{"compound": "hydroxylated (-111) surface of monoclinic HfO2 with 2.3 terminal OH/nm² and 2.3 bridging OH/nm²", "system": "band of the O-H stretch of hydrogen-bonded OH bonded to two Hf (the higher in wavenumber of 2 such; one mode per cell) at the reacting site after the step O-H* + Si2Cl6 → O-Si(SiCl3)Cl2* + HCl (SiCl3 = trichlorosilyl), 1.3 nm² cell", "method": "rev-vdW-DF2", "remark": "such values missed their lab check in r2SCAN+rVV10; the product may have lower forms", "harmonic frequency ω [cm^-1]": 3294}
{"compound": "rock salt AlN with P on 4.17% of the anion sites", "system": "stress-free, Al48P2N46 cell", "method": "DFT-r2SCAN", "remark": "not checked against measurements", "lattice parameter a [angstrom]": 4.093}
{"compound": "H stripping from AlH3(N(CH3)3)* to AlH2(N(CH3)3)* + H* on Mo(110) precovered with 5.3 I per nm²", "system": "1.12 nm² cell", "method": "optB88-vdW//rev-vdW-DF2", "remark": "the same calculation in rev-vdW-DF2 missed its lab check on clean surfaces' barriers", "transition-state energy referenced to the vapor-phase reactant [eV]": -2.10, "ΔETS relative to the clean surface (gas-phase reference for both) [eV]": 1.23}
{"compound": "initially bare TiN(100), after adsorbing 11.2 I per nm²", "system": "reaction 1/2 I2(g) → I(surface), 0.71 nm² cell", "method": "rev-vdW-DF2//r²SCAN+rVV10", "remark": "not checked against measurements; a rebuilt layer, which a real surface needn't reach", "ΔEr averaged over coverage from 0 to this value [eV]": -0.84, "incremental reaction energy, averaged from 8.4 per nm² up to this coverage [eV]": 0.23}
{"compound": "fluorinated monoclinic ZrO2(-111), with 18.0 F per nm²", "system": "ligand transfer F* + Ga(CH3)3 → CH3* + GaF(CH3)2, which hands CH3 to a top Zr atom (originally bonded to 5 F and 3 O), 1.33 nm² cell", "method": "r²SCAN+rVV10", "remark": "this method missed its lab check on barriers; a lower path may exist; a more strongly bound state lies off this path; the starting site has a lower form; the surface is metastable, as it has a lower form", "highest overall barrier between any state and a later state, with the desorption step counted [eV]": 1.53}
{"compound": "α-Al2O3", "space_group": "R-3c", "system": "Mg on Al's site next to Mg on Al's site, charge +1, spin 3/2, about C1 symmetry, nucleus: O with 4 Al at 1.87 to 2.14 Å, 2.46 Å from the atom with the most spin", "method": "DFT-HSE06", "remark": "the ground state is unsure", "¹⁷O HFC principal value Aii (lowest in magnitude) [MHz]": -0.35, "principal component of A(¹⁷O) with the second-largest magnitude [MHz]": 3.81, "largest-magnitude principal value of the ¹⁷O hyperfine tensor [MHz]": -29.8, "core-polarisation term of the isotropic ¹⁷O HFCC [MHz]": 10.4}
{"compound": "amorphous 2:1:2 indium-gallium-zinc oxide", "system": "Ga atom (bonded to 4 O; 3.21 Å from the defect) at an O vacancy holding one H (charge +1; as H on metal; the missing O was bonded to 1 In, 1 Ga and 1 Zn; nearest metals Ga at 1.7 Å, In at 2.3 Å, Zn at 2.4 Å, In at 3.3 Å and Zn at 3.3 Å)", "method": "DFT-r2SCAN", "remark": "such values missed their lab check; a learned potential made the glass", "⁷¹Ga quadrupole coupling C_Q (eQV_zz/h) [MHz]": -14.7, "electric-field-gradient (EFG) asymmetry η": 0.19}
{"compound": "cubic BN (F-43m) with a 6.25% S fraction on the N sublattice (5.3×10²¹ cm⁻³)", "system": "periodic array of neutral dopants, at the undoped r2SCAN lattice, no spin-orbit coupling", "method": "TASK on r²SCAN geometries", "remark": "not checked against measurements", "rigid-band EF − E_CBM of the pure host at equal electron concentration [eV]": 1.193, "density of states at the Fermi energy for a rigid-band model of the pristine host with equal electron density [per eV per cm³]": 7.5e+21}